We ran r2SCAN on HSE06 geometries on a boron dopant on a silicon site (B_Si) in disilicon dinitride oxide (Si2N2O) (Cmc21) (charge +1, spin 1, about C1 symmetry, nucleus: Si with 1 O at 1.61 Å and 3 N at 1.70 to 1.82 Å, 3.4 Å from the atom with the most spin, mean of 2 alike) and found that its atomic spin population (Voronoi partitioning) is -0.007 electrons. We ran transition-state theory on rev-vdW-DF2//r2SCAN+rVV10 on the reaction MoCl5 → MoCl4* + Cl* at a full inhibitor layer of C6H6 (bound by C6H6 → C6H5* + ½ H2; 2.6 per nm²) on clean molybdenum (110) surface (in-plane cell area 1.54 nm², pressure of the gas 10 Pa) (remark: not checked against measurements; an upper limit; the inhibitors move aside, over an unknown barrier; with estimated vibrations) and found that its log10 of the reaction probability at 400 °C is 0.0. We ran optB88-vdW//r2SCAN+rVV10 on the reaction [C2H3O2]* + Mo(cht)(CO)3 → [C2H3O2]Mo(cht)(CO)2* + CO (Mo(cht)(CO)3 = tricarbonyl(cycloheptatriene)molybdenum) at a full inhibitor layer of acetic acid (bound by AcOH + OH* → C2H3O2* + H2O; 5.4 per nm²) on a-Al2O3 with a surface OH coverage of 7.2 per nm² (in-plane cell area 1.11 nm²) (remark: not checked against measurements; one patch of a glass that a learned potential made; the reference layer relaxed to a lower form; the slab has a lower form) and found that its energy change of reaction from isolated reactants to adsorbed products is 0.33 eV and its reaction energy from the separated reactants to the separated products is 0.65 eV. When the short-circuited Ta(110)/Pca2_1-ZrO2(001)/Ta(110) heterostructure (8-cation-plane slab, tantalum in the bcc structure strained in plane to fit the ferroelectric, abrupt interfaces, no domain walls, polarization taken relative to the cubic CaF2-type phase) is calculated with LDA on r2SCAN+rVV10 geometries (remark: not checked against measurements), the out-of-plane E-field in the film (negative if depolarizing) is 0.9 MV/cm.